| crystal | method | remark | shortest adsorbate-to-substrate Ti–N bond distance [Å] | minimum Ti(ads)-Ti(surf) bond distance [Å] | shortest adsorbate-to-substrate I–Ti bond distance [Å] | shortest adsorbate-to-substrate N–Ti bond distance [Å] | longest titanium-iodine bond length in the adsorbate [Å] | I–H bond length in the adsorbate [Å] |
|---|---|---|---|---|---|---|---|---|
| Ti(NH2)(HI)I adsorbed on the N/Ti-terminated TiN(100) surface | rev-vdW-DF2 | some starts fell apart, so it may be short-lived | 1.93 | 2.78 | 3.04 | 2.22 | 2.79 | 1.77 |